## SiH2Cl2 on beta-Si3N4 (0001) having 6.0 NH2/nm² plus 6.0 NH/nm², coverage 0.67 per nm², intact
r2SCAN+rVV10 results
d_min(Si_ads···N_surf), nonbonded: 3.04 Å
largest Δd(Si-Cl) on adsorption: 0.029 Å
largest Δd(Si-H) on adsorption: -0.020 Å